| Compound | System | Theory | Remark | Result |
|---|---|---|---|---|
| bare Cu(111) | reaction Hf(NMe2)4 → C8H23HfN4* + H* (by C-H scission; Hf(NMe2)4 = tetrakis(dimethylamido)hafnium) at a full inhibitor layer of 2,2,6,6-tetramethyl-3,5-heptanedione (enol) (bound by Hthd → C11H19O2* + ½ H2; 1.3 per nm²), 1.48 nm² cell, gas at 10 Pa | transition-state theory on r²SCAN+rVV10 | not checked against measurements; assumes that the H is carried off; the inhibitors move aside, over an unknown barrier; with estimated vibrations | log10 of the net rate per site in s⁻¹, ignoring competing reactions (150 °C) -6.9; log10 of the net rate per site in s⁻¹, ignoring competing reactions (250 °C) -6.6; log10 of the net rate per site in s⁻¹, ignoring competing reactions (350 °C) -6.4 |
| bare Mo(110) surface | reaction [C6H5N]H* + TaCl5 → [C6H5N]TaCl4* + HCl at a full inhibitor layer of aniline (bound by aniline → C6H6N* + ½ H2; 2.6 per nm²), 1.54 nm² supercell, gas pressure 10 Pa | transition-state theory on rev-vdW-DF2//r²SCAN+rVV10 | not checked against measurements; with estimated vibrations | log10 of the net rate per site in s⁻¹, ignoring competing reactions (250 °C) -4.2; log10 of the net rate per site in s⁻¹, ignoring competing reactions (400 °C) -3.4; log10 of the net rate per site in s⁻¹, ignoring competing reactions (550 °C) -2.9 |
| amorphous Al2O3 surface bearing 7.2 OH groups per nm² | reaction [C4H12NSi]* + Mo(CO)6 → [C4H12NSi]Mo(CO)5* + CO at a full inhibitor layer of bis(dimethylamino)dimethylsilane (bound by SiMe2(NMe2)2 + H* → SiC4H12N* + C2H7N; 1.8 per nm²), less one molecule per cell,, 1.11 nm² supercell, gas pressure 10 Pa | transition-state theory on HSE06-D3(BJ)//r²SCAN+rVV10 | not checked against measurements; one patch of a glass that a learned potential made; the slab has a lower form; with estimated vibrations | log10 of the net rate per site in s⁻¹, ignoring competing reactions (150 °C) -11.1; log10 of the net rate per site in s⁻¹, ignoring competing reactions (250 °C) -9.1; log10 of the net rate per site in s⁻¹, ignoring competing reactions (350 °C) -7.7 |
| bare W(110) | reaction HfCl4 → HfCl3* + Cl* at a full inhibitor layer of benzotriazole (bound by benzotriazole → C6H5N3*; 2.0 per nm²), 1.48 nm² cell, gas at 10 Pa | transition-state theory on r²SCAN+rVV10 | not checked against measurements; the product can fall back, so it assumes a further step that takes 1 s; with estimated vibrations | log10 of the net rate per site in s⁻¹, ignoring competing reactions (150 °C) 4.2; log10 of the net rate per site in s⁻¹, ignoring competing reactions (250 °C) 3.8; log10 of the net rate per site in s⁻¹, ignoring competing reactions (350 °C) 1.3 |
| amorphous SiO2 surface bearing 4.1 OH groups per nm² | reaction O-H* + Hf(NMe2)4 → O-Hf(NMe2)3* + HNMe2 (Hf(NMe2)4 = tetrakis(dimethylamido)hafnium) at a full inhibitor layer of CF3COOH (bound by CF3COOH + OH* → C2O2F3* + H2O; 3.4 per nm²), less one molecule per cell,, 1.45 nm² supercell, gas pressure 10 Pa | transition-state theory on rev-vdW-DF2//r²SCAN+rVV10 | not checked against measurements; from a constrained structure, not a true saddle; one patch of a glass that a learned potential made; the slab has a lower form; with estimated vibrations | log10 of the net rate per site in s⁻¹, ignoring competing reactions (150 °C) -5.5; log10 of the net rate per site in s⁻¹, ignoring competing reactions (250 °C) -5.5; log10 of the net rate per site in s⁻¹, ignoring competing reactions (350 °C) -5.5 |
| bare Ru(0001) | reaction [C4H9S]* + HfCp(OMe)3 → OMe* + [C4H9S]Hf(C5H5)(OMe)2 (HfCp(OMe)3 = (cyclopentadienyl)trimethoxohafnium) at a full inhibitor layer of butanethiol (bound by BuSH → C4H9S* + ½ H2; 5.7 per nm²), 1.57 nm² cell, gas at 10 Pa | transition-state theory on optB88-vdW//r²SCAN+rVV10 | not checked against measurements; from a constrained structure, not a true saddle; the final products' energy is unknown; with estimated vibrations | log10 of the net rate per site in s⁻¹, ignoring competing reactions (150 °C) -78.3; log10 of the net rate per site in s⁻¹, ignoring competing reactions (250 °C) -64.5; log10 of the net rate per site in s⁻¹, ignoring competing reactions (350 °C) -55.1 |
| bare TiN(100) slab | reaction WF6 → WF6* (between the inhibitors) at a full inhibitor layer of acetylacetone (enol) (bound by Hacac → C5H7O2* + ½ H2; 3.4 per nm²), less one molecule per cell,, 1.78 nm² supercell, gas pressure 10 Pa | transition-state theory on optB88-vdW//r²SCAN+rVV10 | not checked against measurements; from a constrained structure, not a true saddle; its electronic state is in doubt; the adsorbed precursor is ionized, so this holds only at about one per cell; the product can fall back, so it assumes a further step that takes 1 s; the top may be a constrained point on the way into the layer; with estimated vibrations | log10 of the net rate per site in s⁻¹, ignoring competing reactions (250 °C) 4.1; log10 of the net rate per site in s⁻¹, ignoring competing reactions (400 °C) 2.3; log10 of the net rate per site in s⁻¹, ignoring competing reactions (550 °C) -0.5 |
| a-Si3N4 slab terminated by NH2 (4.3 nm⁻²) and NH (4.3 nm⁻²) | reaction N-H* + MoCl5 → N-MoCl4* + HCl at a full inhibitor layer of 1,2,4-triazole (bound by triazole + NH2* → C2H2N3* + NH3; 3.4 per nm²), less one molecule per cell,, 1.16 nm² supercell, gas pressure 10 Pa | transition-state theory on optB88-vdW//r²SCAN+rVV10 | not checked against measurements; an unconfirmed saddle; its edge-sharing tetrahedra may be unusually reactive; one patch of a glass that a learned potential made; the slab has a lower form; with estimated vibrations | log10 of the net rate per site in s⁻¹, ignoring competing reactions (250 °C) -1.0; log10 of the net rate per site in s⁻¹, ignoring competing reactions (400 °C) 0.3; log10 of the net rate per site in s⁻¹, ignoring competing reactions (550 °C) 0.1 |
| amorphous HfO2 surface bearing 6.7 OH groups per nm² | reaction Hf(NMe2)4 → HfC8H24N4(H)* (in which the surface's O-H bond parts, with what it took from the surface in brackets; Hf(NMe2)4 = tetrakis(dimethylamido)hafnium) at a full inhibitor layer of trimethoxy(propyl)silane (bound by Si(nPr)(OMe)3 + H* → SiC5H13O2* + CH4O; 2.5 per nm²), less one molecule per cell,, 1.19 nm² supercell, gas pressure 10 Pa | transition-state theory on optB88-vdW//r²SCAN+rVV10 | not checked against measurements; one patch of a glass that a learned potential made; the product can fall back, so it assumes a further step that takes 1 s; with estimated vibrations | log10 of the net rate per site in s⁻¹, ignoring competing reactions (150 °C) -9.2; log10 of the net rate per site in s⁻¹, ignoring competing reactions (250 °C) -11.4; log10 of the net rate per site in s⁻¹, ignoring competing reactions (350 °C) -12.9 |